First-principles data

Q: What does r2SCAN+rVV10 give for a (10-10) slab of hexagonal Nb [P6_3/mmc] (4.7 Å thick film)?
A: The γ_surf is 2.45 J m-2.
As measured, Nb (Im-3m) has a mean surface energy of 2.1 J/m² (high temperature, near melting point).

Task: estimate the MACE-MPA-0 (machine-learned potential) result for a (11-20) slab of hexagonal Mn2Co2SiGe [P-6m2] (6.0 Å thick film).
Answer: γ_surf 1.75 J m-2

Task: estimate the PET-OMat-S (machine-learned potential) result for a (110) slab of cubic Nb2VMo [F-43m] (8.9 Å thick film).
Answer: γ_surf 2.18 J m-2

Task: estimate the MACE-MPA-0 (machine-learned potential) result for a (101) slab of tetragonal Ta2WSi2 [P4/mbm] (12.4 Å thick film).
Answer: γ_surf 2.50 J m-2

Q: What does r2SCAN meta-GGA give for a (100) slab of tetragonal VRh2Ga [I4/mmm] (7.8 Å thick film)?
A: The γ_surf is 2.21 J m-2.

Q: What does HISS give for a (11-20) slab of rhombohedral Ag2CuAl2 [R3m] (8.6 Å thick film) (remark: doubtful: it includes the strain energy of another functional's geometry)?
A: The γ_surf is 1.02 J m-2.

Task: estimate the HSE06 hybrid DFT result for the (11-20) surface of Fe3Co5 [P3m1] (6.1 Å film) (remark: doubtful: it includes the strain energy of another functional's geometry).
Answer: γ_surf 0.90 J m-2

Q: What does SOGGA give for a (001) slab of monoclinic Ti2W2C3 [C2/m] (15.4 Å thick film) (remark: doubtful: it includes the strain energy of another functional's geometry)?
A: The γ_surf is 3.11 J m-2.

Q: What does optB88-vdW give for a (111) slab of cubic Y6In2C [Fm-3m] (16.8 Å thick film) (remark: doubtful: it includes the strain energy of another functional's geometry)?
A: The γ_surf is 1.09 J m-2.

Task: estimate the PET-OMAD-S (machine-learned potential) result for a (110) slab of cubic VMo [Fd-3m] (12.9 Å thick film).
Answer: γ_surf 2.91 J m-2

Task: estimate the PET-OMat-S (machine-learned potential) result for a (100) slab of tetragonal ScGeSe [P4/nmm] (11.0 Å thick film).
Answer: γ_surf 0.96 J m-2

Task: estimate the HSE06 hybrid DFT result for the (110) surface of PtAu4Ag4 [I4/mmm] (12.1 Å film) (remark: doubtful: it includes the strain energy of another functional's geometry).
Answer: γ_surf 0.88 J m-2

Task: estimate the HSE12s result for a (100) slab of tetragonal Na2CrO4 [I-42m] (5.5 Å thick film) (remark: doubtful: it includes the strain energy of another functional's geometry).
Answer: γ_surf 0.24 J m-2

Task: estimate the HSEsol result for the (110) surface of YPtPdIn [F-43m] (9.5 Å film) (remark: doubtful: it includes the strain energy of another functional's geometry).
Answer: γ_surf 1.18 J m-2

Task: estimate the DFT (PBEsol) result for a (11-20) slab of rhombohedral ordered GaP0.4Sb0.6 [R3m] (6.2 Å thick film).
Answer: γ_surf 0.59 J m-2

Q: What does DFT (PBEsol) give for a (10-10) slab of hexagonal ScIrGa [P-62m] (18.2 Å thick film)?
A: The γ_surf is 1.80 J m-2.

Task: estimate the r2SCAN meta-GGA result for a (010) slab of orthorhombic VMo2 [Cmcm] (6.5 Å thick film).
Answer: γ_surf 3.22 J m-2

Task: estimate the r2SCAN meta-GGA result for a (100) slab of orthorhombic YNbN2 [Pnma] (8.4 Å thick film).
Answer: γ_surf 2.57 J m-2

Task: estimate the DFT (PBEsol) result for a (10-10) slab of trigonal TiWP2 [P-3m1] (11.0 Å thick film).
Answer: γ_surf 1.87 J m-2

Q: What does vdW-DF-C09 give for a (010) slab of monoclinic Au2Ag7Ga2 [C2/m] (8.0 Å thick film) (remark: doubtful: it includes the strain energy of another functional's geometry)?
A: The γ_surf is 1.58 J m-2.

Q: What does TM give for a (0001) slab of rhombohedral Ta4Mo [R-3m] (14.1 Å thick film) (remark: doubtful: it includes the strain energy of another functional's geometry)?
A: The γ_surf is 3.79 J m-2.

Task: estimate the HSE12 result for a (110) slab of orthorhombic TaNbCo [Fmmm] (6.4 Å thick film) (remark: doubtful: it includes the strain energy of another functional's geometry).
Answer: γ_surf 3.02 J m-2

Task: estimate the r2SCAN meta-GGA result for a (110) slab of cubic Mn2ZnGa [Fm-3m] (4.1 Å thick film).
Answer: γ_surf 1.23 J m-2

Task: estimate the MS-PBEl result for a (100) slab of tetragonal LaAu2ZnAl [I-4m2] (8.4 Å thick film) (remark: doubtful: it includes the strain energy of another functional's geometry).
Answer: γ_surf 1.13 J m-2

Task: estimate the SevenNet-l3i5 (machine-learned potential) result for a (101) slab of tetragonal Pd3ZnIn2 [P4/mmm] (12.0 Å thick film).
Answer: γ_surf 1.07 J m-2

Task: estimate the TM result for a (11-20) slab of trigonal MoCoNi [P3m1] (3.9 Å thick film) (remark: doubtful: it includes the strain energy of another functional's geometry).
Answer: γ_surf 2.70 J m-2

Task: estimate the r2SCAN meta-GGA result for the (111) surface of YbSn3 [Pm-3m] (8.0 Å film).
Answer: γ_surf 0.56 J m-2

Q: What does DFT-LDA give for the (10-10) surface of Os2B3 [P63/mmc] (10.1 Å film) (remark: doubtful: it includes the strain energy of another functional's geometry)?
A: The γ_surf is 2.93 J m-2.

Q: What does r2SCAN+D3(BJ)-ATM+SOC give for a (100) slab of tetragonal LaIrRhAs2 [P4/nmm] (6.5 Å thick film) (remark: doubtful: it includes the strain energy of another functional's geometry)?
A: The γ_surf is 1.34 J m-2.

Task: estimate the HSE12s result for a (101) slab of tetragonal Ti4VGe3 [I4/mcm] (6.6 Å thick film) (remark: doubtful: it includes the strain energy of another functional's geometry).
Answer: γ_surf 2.11 J m-2

Q: What does HSE06 hybrid DFT give for a (101) slab of tetragonal VCo3Ga2 [P4/mmm] (10.4 Å thick film) (remark: doubtful: it includes the strain energy of another functional's geometry)?
A: The γ_surf is 2.25 J m-2.

Q: What does r2SCAN+rVV10 give for a (001) slab of tetragonal Pt2NiCu3 [I4_1/amd] (11.0 Å thick film)?
A: The γ_surf is 2.26 J m-2.